{"formula": "TiRu₅Al₄", "sg": "P4/mmm", "xc": "PET-MAD-S 1.6 (machine-learned potential)", "elastic stiffness c44 [GPa]": 101.2, "Hill-averaged Poisson ratio": 0.281, "longitudinal wave velocity of the polycrystalline aggregate [km s⁻¹]": 6.407, "vt (polycrystal) [km s⁻¹]": 3.537, "Debye characteristic temperature from elastic data [K]": 492.7}
{"formula": "Nb₂WRuC₄", "sg": "P3m1", "xc": "r2SCAN+SOC", "N(E) within ~0.2 eV of EF [states/eV per atom]": 0.416}
{"formula": "K₃H₂Br", "sg": "P3̄m1", "xc": "PBEsol+D3(BJ)-ATM", "static dielectric constant ε0": 6.5}
{"formula": "Mg4ZnO5", "sg": "I4/m", "case": "+1% biaxial strain in the (100) plane", "xc": "PET-MAD-S 1.6 (machine-learned potential)", "E(ε) − E(0) [meV atom⁻¹]": 1.892, "half-trace of the in-plane stress tensor (compression negative) [GPa]": 3.187}
{"formula": "Ag₂ZnSnS₂Te₂", "sg": "Fmm2", "xc": "HSE", "atomic volume [Å^3/atom]": 27.5}
{"formula": "Ru₂Ga₃", "sg": "I4/mmm", "xc": "GGA-PBEsol", "remark": "without LO-TO splitting", "highest phonon wavenumber at q = 0 (without LO–TO splitting) [1/cm]": 239}
{"formula": "Hf₄RhZn", "sg": "P4/mmm", "xc": "GGA-PBEsol", "elastic stiffness c33 [GPa]": 168.5, "elastic stiffness c44 [GPa]": 87.74, "Hill-averaged Poisson ratio": 0.301, "longitudinal wave velocity of the polycrystalline aggregate [km s⁻¹]": 4.103, "vt (polycrystal) [km s⁻¹]": 2.188, "Debye characteristic temperature from elastic data [K]": 274.6}
{"formula": "HfPtSe₃Te", "sg": "P3m1", "case": "+0.75% biaxial strain in the (0001) plane", "xc": "HSE06+D3(BJ)", "calculated energy band gap [eV]": 0.00}